First-principles data

crystal	system	functional	principal component of A(¹⁴N) with the smallest absolute value [MHz]	principal component of A(¹⁴N) with the second-largest magnitude [MHz]	largest-magnitude principal value of the ¹⁴N hyperfine tensor [MHz]	part of the ¹⁴N hyperfine constant a_iso due to core-electron spin polarization [MHz]
α-GaN	Zn–F complex (Zn(Ga)–F(i)), charge -1, spin 1/2, about Cs symmetry, nucleus: N with 4 Ga at 1.94 to 1.96 Å, 2.76 Å from the atom with the most spin	HSE06 hybrid DFT	9.23	9.35	21.2	-3.78